zircon GdVO4, transition: Néel
functional: r2SCAN+U linear response, Monte Carlo
Néel temperature from linear-response theory: 2.0 K
experiment: Néel temperature = 2.427 K (from critical power-law fit, magnetoelectric susceptibility)